With r²SCAN+rVV10, we obtain for the reaction O-H* + O-SiH3* → (O)2SiH2* + H2 (later ligand exchange; following O-H* + SiH3(NiPr2) → O-SiH3* + HNiPr2; the grafted Si is bonded to one O of the surface) on hydroxylated α-cristobalite SiO$_2$(101) (single silanols, 4.9 OH/nm²) (1.63 nm² cell) (remark: this method missed its lab check on barriers) an activation barrier of 1.64 eV and a reverse barrier (from the adsorbed products) of 2.34 eV.
Calculations on the reaction Ga* + NMe3(g) → Ga(NMe3)* at a top Ga atom (originally bonded to 5 F) on fivefold-coordinated site on GaF$_3$(01-12) (2.01 nm² cell) with rev-vdW-DF2//r²SCAN+rVV10 (remark: not checked against measurements) yield a reaction energy of the ligand's uptake of -1.79 eV.
Calculations on a magnesium atom occupying a gallium lattice site next to a magnesium atom occupying a gallium lattice site (MgGa–MgGa) in GaP (charge -1, spin 1/2, about C2v symmetry) with PBEsol on HSE06 geometries (remark: probably depends on the cell's size) yield a net spin on all the Ga atoms of 0.09 electrons, a net spin on all the Mg atoms of 0.04 electrons and a net spin on all the P atoms of 0.86 electrons.
With r²SCAN-D4//ωB97X-D3(BJ), we obtain for the gas-phase dissociation CrO2(NMe2)2 → CrO(NMe2)2 + O (remark: not checked against measurements; the double hybrid and the other functionals disagree) a bond dissociation energy at 0 K of 5.73 eV.
Calculations on a hafnium atom occupying a lanthanum lattice site next to a lanthanum monovacancy (HfLa–VLa) in A-type La$_2$O$_3$ (charge +1, spin 1/2, about C1 symmetry, nucleus: La with 8 O at 2.29 to 2.95 Å, 2.79 Å from the atom with the most spin) with r²SCAN on HSE06 geometries (remark: a lower, rearranged state exists; the isotropic part lacks core polarization) yield an isotropic ¹³⁹La hyperfine coupling a of -8.91 MHz and an axial ¹³⁹La hyperfine coupling b (A∥ = a + 2b) of 3.00 MHz.
Calculations on a phosphorus atom occupying a silicon lattice site next to a titanium atom occupying a silicon lattice site (PSi–TiSi) in 4H-SiC (P6$_3$mc, No. 186) (in its lowest form at each charge) with DD-r²SCAN (remark: not checked against measurements) yield a lowest principal value of the elastic dipole (positive if it expands the crystal) (charge 0) of 1.4 eV, a middle principal value of the elastic dipole (positive if it expands the crystal) (charge 0) of 6.8 eV and a highest principal value of the elastic dipole (positive if it expands the crystal) (charge 0) of 12.1 eV.
Calculations on a chlorine atom occupying an oxygen lattice site next to a nitrogen atom occupying an oxygen lattice site (ClO–NO) in m-ZrO$_2$ (charge -1, spin 1/2, on the O site with 4 Zr at a mean 2.21 Å and the O site with 3 Zr at a mean 2.09 Å, about C1 symmetry, nucleus: Zr with 7 O at 2.06 to 2.28 Å, 3.11 Å from the atom with the most spin) with DD-PBE0 on HSE06 geometries (remark: hardly checked against measurements for such a metal; much of the isotropic part may be the PAW potential's error; the isotropic part is numerically unsure by about 3 MHz; the orbital term is left out, and may be large; the isotropic part lacks core polarization) yield an isotropic ⁹¹Zr hyperfine coupling a of 31.5 MHz.
With LAK with a full core hole on r²SCAN geometries, we obtain for an O atom (neighbours Zn at 1.92 Å (which has 4 O), Zn at 1.99 Å (4 O), Zn at 2.07 Å (5 O), In at 2.14 Å (5 O)) in amorphous 1:3:6 indium-gallium-zinc oxide (defect-free, quenched sample 7, 1 eV broadening, energy scale calibrated to ZnO's measured peak) (remark: not checked against measurements; a learned potential made the glass) a peak cross-section of the O K-edge absorption (1st of 3 peaks) of 0.93 Mb, a peak cross-section of the O K-edge absorption (2nd of 3 peaks) of 0.87 Mb and a peak cross-section of the O K-edge absorption (3rd of 3 peaks) of 0.53 Mb.
Calculations on the reaction N (adatom) + As (top layer) → N (top layer) + As (adatom) (incorporation of an adatom) on clean As-terminated Si(001)-(2×1) (2.36 nm² cell) with r²SCAN+rVV10 yield a mean length of the N atom's bonds to the host (as an adatom) of 1.81 Å and a mean length of the N atom's bonds to the host (in the top layer) of 1.83 Å.
Calculations on the reaction Cu(dmap)2* → Cu(CH3N(CH3)CH2CH(CH2)O)(dmap)* + H* on Al-terminated θ-CuAl2(001) precovered with 15.9 Al per nm² (1.83 nm² cell, dmap: 1-dimethylamino-2-propoxide) with rev-vdW-DF2 (remark: this method missed its lab check on clean surfaces' barriers; the surface itself rearranges; the clean surface was searched harder than the layer; only an estimate, as no saddle converged; it binds differently on the clean surface) yield an energy of the transition state less that on the clean surface, both relative to the gas of 0.77 eV.
With HSE06 hybrid DFT, we obtain for an In dangling bond (backed by two As and two O) with Si in place of the In near the interface of Al2O3 on In-terminated InAs(001) (1.0 Å into the InAs from interface 1, the upper cation-terminated (001) face of InAs against Al2O3) (remark: one site in one model; a hybrid's energy for a metal is a doubtful reference; not checked against measurements) a passivation reaction energy (negative if exothermic) exchanging atoms with Si and tetragonal In (Fermi level at mid-gap of InAs) of -0.03 eV.
Calculations on a surface Hf atom (bonded to 6 O; 0.9 Å below the adsorbate-free surface's top heavy atom) beside reacted H2O2 (split into HO2 (on Hf) and H (on O)) on clean monoclinic HfO$_2$(001) surface (coverage 0.95 per nm²) with PBEsol ΔSCF on r²SCAN+rVV10 geometries (remark: its lab check passed, but had no case like this; the surface is metastable, as it has a lower form; its calibration, in a metal, may not carry over; other products may be lower; less sure for a transition metal in a compound) yield a core-level Hf 4f7/2 binding energy (from the vacuum level of the adsorbate-free surface, calibrated to one measured line) of 21.82 eV.